Computed values

a-InGaZnO (In:Ga:Zn = 1:3:6), Zn atom (with a share of the trapped electrons; neighbours O at 1.97, 2.00 and 2.01 Å; nearest metal Zn at 2.60 Å; 3.12 Å from the defect) at an O vacancy holding one H (charge -1; as H on metal; the missing O was bonded to 1 Ga and 3 Zn; nearest metals Ga at 1.7 Å, Zn at 2.0 Å, Zn at 2.7 Å, Zn at 3.1 Å and Zn at 3.2 Å)
functional: r²SCAN
remark: such values missed their lab check; a learned potential made the glass; it may ionize in a larger cell; metals trap two of the electrons, and in HSE06 such forms are almost never as stable as charge +1
quadrupole coupling C_Q of ⁶⁷Zn: -8.0 MHz
field-gradient asymmetry η: 0.46

amorphous In-Zn-O with In:Zn = 1:5, Zn atom (bonded to 4 O at 1.91 to 1.99 Å), defect-free, quenched sample 1
functional: r2SCAN with semicore states
remark: such values missed their lab check; a learned potential made the glass
quadrupole coupling C_Q of ⁶⁷Zn: 13.9 MHz

amorphous In-Zn-O with In:Zn = 1:1, Zn atom (bonded to 5 O; 2.75 Å from the defect) at an O vacancy holding one H (charge +1; as H on metal; the missing O was bonded to 3 In and 1 Zn; nearest metals Zn at 1.9 Å, In at 2.2 Å, In at 2.6 Å, In at 2.7 Å and Zn at 2.7 Å)
functional: LAK on r2SCAN geometries
remark: such values missed their lab check; a learned potential made the glass
quadrupole coupling C_Q of ⁶⁷Zn: -16.6 MHz

a-InGaZnO (In:Ga:Zn = 2:1:1), Zn atom (bonded to 3 O at 1.87 to 2.03 Å), defect-free, quenched sample 2
functional: r2SCAN with semicore states
remark: such values missed their lab check; a learned potential made the glass
quadrupole coupling C_Q of ⁶⁷Zn: 49.3 MHz

a-InGaZnO (In:Ga:Zn = 1:1:2), Zn atom (bonded to 4 O at 1.84 to 2.05 Å), defect-free, quenched sample 6
functional: LAK on r2SCAN geometries
remark: such values missed their lab check; a learned potential made the glass
quadrupole coupling C_Q of ⁶⁷Zn: 26.8 MHz

low-density non-crystalline InGaZnO4 (mass density 4.75 g/cm³), Zn atom (bonded to 4 O; 3.84 Å from the defect) at interstitial H (charge -1; as a hydroxyl; nearest metals Ga at 2.6 Å, In at 2.9 Å, In at 3.0 Å, Ga at 3.8 Å and Zn at 3.8 Å)
functional: HSE06 on r2SCAN geometries
remark: such values missed their lab check; a learned potential made the glass; metals trap two of the electrons, and in HSE06 such forms are almost never as stable as charge +1; the sign means little, as η is near 1
quadrupole coupling C_Q of ⁶⁷Zn: -20.0 MHz

amorphous In-Zn-O with In:Zn = 1:3, Zn atom (bonded to 4 O; 3.96 Å from the defect) at interstitial H (charge -1; as a hydroxyl; nearest metals Zn at 2.2 Å, Zn at 2.3 Å, In at 2.5 Å, In at 2.6 Å and In at 2.6 Å)
functional: r²SCAN
remark: such values missed their lab check; a learned potential made the glass; it may ionize in a larger cell; metals trap two of the electrons, and in HSE06 such forms are almost never as stable as charge +1; includes a lasting rearrangement of the glass
quadrupole coupling C_Q of ⁶⁷Zn: 18.0 MHz
field-gradient asymmetry η: 0.76

amorphous In-Ga-Zn oxide (In:Ga:Zn = 10:1:1), Zn atom (bonded to 4 O at 1.89 to 1.98 Å), defect-free, quenched sample 3
functional: r2SCAN with semicore states
remark: such values missed their lab check; a learned potential made the glass
quadrupole coupling C_Q of ⁶⁷Zn: -15.3 MHz

amorphous In-Ga-Zn oxide (In:Ga:Zn = 1:1:4), Zn atom (bonded to 4 O; 2.62 Å from the defect) at interstitial H (charge -1; as H on metal; nearest metals Zn at 1.7 Å, Zn at 1.8 Å, Zn at 2.4 Å, Zn at 2.6 Å and Zn at 2.6 Å)
functional: LAK on r2SCAN geometries
remark: such values missed their lab check; a learned potential made the glass; usually not the lowest form at this charge
quadrupole coupling C_Q of ⁶⁷Zn: 13.6 MHz

a-InGaZnO (In:Ga:Zn = 2:1:3), Zn atom (bonded to 4 O at 1.92 to 2.04 Å), defect-free, quenched sample 2
functional: r2SCAN with semicore states
remark: such values missed their lab check; a learned potential made the glass
quadrupole coupling C_Q of ⁶⁷Zn: 15.8 MHz

a-InGaZnO (In:Ga:Zn = 3:1:1), Zn atom (bonded to 4 O; 2.78 Å from the defect) at interstitial H (charge +1; as a hydroxyl; nearest metals Ga at 2.4 Å, Zn at 2.7 Å, Zn at 2.8 Å, Zn at 2.9 Å and Ga at 3.0 Å)
functional: LAK on r2SCAN geometries
remark: such values missed their lab check; a learned potential made the glass
quadrupole coupling C_Q of ⁶⁷Zn: -22.5 MHz

a-InGaZnO (In:Ga:Zn = 2:2:1), Zn atom (bonded to 4 O; 3.08 Å from the defect) at interstitial H (charge +1; as a hydroxyl; nearest metals Zn at 2.3 Å, Zn at 2.5 Å, In at 2.7 Å, Ga at 2.9 Å and Ga at 3.0 Å)
functional: HSE06 on r2SCAN geometries
remark: such values missed their lab check; a learned potential made the glass; includes a lasting rearrangement of the glass
quadrupole coupling C_Q of ⁶⁷Zn: -21.0 MHz

a-InGaZnO (In:Ga:Zn = 3:1:2), Zn atom (bonded to 4 O at 1.87 to 2.05 Å), defect-free, quenched sample 5
functional: LAK on r2SCAN geometries
remark: such values missed their lab check; a learned potential made the glass
quadrupole coupling C_Q of ⁶⁷Zn: -27.8 MHz

amorphous In-Zn-O with In:Zn = 1:2, Zn atom (bonded to 4 O; 3.84 Å from the defect) at an O vacancy (charge +2; the missing O was bonded to 3 In and 2 Zn; nearest metals Zn at 2.2 Å, In at 2.4 Å, In at 2.4 Å, Zn at 2.4 Å and In at 2.6 Å)
functional: r²SCAN
remark: such values missed their lab check; a learned potential made the glass
quadrupole coupling C_Q of ⁶⁷Zn: 31.4 MHz
field-gradient asymmetry η: 0.23

amorphous Ga-Zn-O with Ga:Zn = 1:2, Zn atom (bonded to 4 O at 1.98 to 2.01 Å), defect-free, quenched sample 2
functional: HSE06 on r2SCAN geometries
remark: such values missed their lab check; a learned potential made the glass
quadrupole coupling C_Q of ⁶⁷Zn: -16.0 MHz

amorphous Ga-Zn-O with Ga:Zn = 1:1, Zn atom (neighbours O at 1.88, 1.98 and 2.01 Å; H at 1.61 Å; nearest metal Zn at 3.15 Å; 1.61 Å from the defect) at an O vacancy holding one H (charge +1; as H on metal; the missing O was bonded to 1 Ga and 3 Zn; nearest metals Zn at 1.7 Å, Zn at 1.8 Å, Zn at 2.6 Å, Ga at 3.2 Å and Ga at 3.2 Å)
functional: HSE06 on r2SCAN geometries
remark: such values missed their lab check; a learned potential made the glass; includes a lasting rearrangement of the glass
quadrupole coupling C_Q of ⁶⁷Zn: 23.6 MHz
field-gradient asymmetry η: 0.45

a-InGaZnO (In:Ga:Zn = 1:4:1), Zn atom (bonded to 5 O at 1.99 to 2.32 Å), defect-free, quenched sample 1
functional: r2SCAN with semicore states
remark: such values missed their lab check; a learned potential made the glass
quadrupole coupling C_Q of ⁶⁷Zn: -12.0 MHz

a-InGaZnO (In:Ga:Zn = 1:3:2), Zn atom (bonded to 4 O; 3.07 Å from the defect) at interstitial H (charge -1; as H on metal; nearest metals Zn at 1.7 Å, Zn at 1.7 Å, Zn at 2.4 Å, Zn at 3.1 Å and In at 3.1 Å)
functional: LAK on r2SCAN geometries
remark: such values missed their lab check; a learned potential made the glass; usually not the lowest form at this charge
quadrupole coupling C_Q of ⁶⁷Zn: 20.5 MHz

amorphous Ga-Zn oxide (Ga:Zn = 5:1), Zn atom (bonded to 5 O at 1.96 to 2.26 Å), defect-free, quenched sample 1
functional: LAK on r2SCAN geometries
remark: such values missed their lab check; a learned potential made the glass
quadrupole coupling C_Q of ⁶⁷Zn: 16.1 MHz

a-InGaZnO (In:Ga:Zn = 4:1:1), Zn atom (bonded to 5 O at 1.94 to 2.34 Å), defect-free, quenched sample 4
functional: r2SCAN with semicore states
remark: such values missed their lab check; a learned potential made the glass
quadrupole coupling C_Q of ⁶⁷Zn: 13.1 MHz

amorphous In-Zn-O with In:Zn = 2:1, Zn atom (bonded to 5 O at 1.96 to 2.35 Å), defect-free, quenched sample 2
functional: r²SCAN
remark: such values missed their lab check; a learned potential made the glass
quadrupole coupling C_Q of ⁶⁷Zn: 11.9 MHz
field-gradient asymmetry η: 0.83

a-InGaZnO (In:Ga:Zn = 3:2:1), Zn atom (bonded to 4 O; 2.64 Å from the defect) at interstitial H (charge +1; as a hydroxyl; nearest metals Ga at 2.4 Å, In at 2.6 Å, Zn at 2.6 Å, Ga at 2.8 Å and In at 3.1 Å)
functional: LAK on r2SCAN geometries
remark: such values missed their lab check; a learned potential made the glass
quadrupole coupling C_Q of ⁶⁷Zn: 21.0 MHz